First-principles data

## GaRh₂BaAs (space group I4mm), (100) surface plane, 6.3 Å thick
r2SCAN results
work function φ: 3.7 eV

## YVO₄ (yttrium orthovanadate) (space group I4₁/amd), Ru_V, 1/6 substitution
HSE06 results
theoretical gap between the highest occupied and lowest unoccupied levels: 1.804 eV
net spin magnetic moment per cell: 1 μB
maximum local spin moment: 0.693 μB